Calculated properties

We ran HSE06 on r2SCAN geometries on a Ga atom (bonded to 4 O at 1.81 to 1.85 Å) (the lower in coupling of 2 such) in amorphous InGaZnO4 with a low mass density of 5.24 g cm⁻³ (defect-free quenched configuration #8) (remark: such values missed their lab check; a learned potential made the glass) and found that its C_Q(⁷¹Ga) is -7.8 MHz. We ran r2SCAN with semicore states on a Ga atom (bonded to 6 O at 1.99 to 2.20 Å) in amorphous In-Ga-Zn oxide (In:Ga:Zn = 1:3:2) (defect-free, quenched sample 5) (remark: such values missed their lab check; a learned potential made the glass) and found that its C_Q(⁷¹Ga) is 10.7 MHz. We ran r2SCAN meta-GGA on a Ga atom (bonded to 4 O at 1.80 to 1.89 Å) in amorphous Ga2O3 (defect-free, quenched sample 4) (remark: such values missed their lab check; a learned potential made the glass) and found that its C_Q(⁷¹Ga) is -11.2 MHz and its asymmetry η_Q of the quadrupole coupling tensor is 0.07. We ran r2SCAN meta-GGA on a Ga atom (bonded to 4 O at 1.80 to 1.88 Å) in amorphous In-Ga-Zn oxide (In:Ga:Zn = 1:4:1) (defect-free, quenched sample 2) (remark: such values missed their lab check; a learned potential made the glass; the sign means little, as η is near 1) and found that its C_Q(⁷¹Ga) is 14.1 MHz and its asymmetry η_Q of the quadrupole coupling tensor is 0.90. We ran LAK on r2SCAN geometries on a Ga atom (bonded to 4 O; 3.93 Å from the defect) at an O vacancy holding one H (charge +1; as H on metal; the missing O was bonded to 2 In and 1 Ga; nearest metals Ga at 1.6 Å, In at 2.2 Å, In at 2.6 Å, In at 3.2 Å and In at 3.6 Å) in amorphous 3:1:1 indium-gallium-zinc oxide (remark: such values missed their lab check; a learned potential made the glass) and found that its C_Q(⁷¹Ga) is -18.2 MHz. When a Ga atom (bonded to 4 O; 3.57 Å from the defect) at an O vacancy (charge +2; the missing O was bonded to 2 In and 1 Ga; nearest metals Ga at 2.5 Å, In at 2.5 Å, In at 2.6 Å, Ga at 2.7 Å and In at 3.4 Å) in amorphous InGaO_x (In/Ga = 1/1) is calculated with LAK on r2SCAN geometries (remark: such values missed their lab check; a learned potential made the glass), the C_Q(⁷¹Ga) is 26.9 MHz.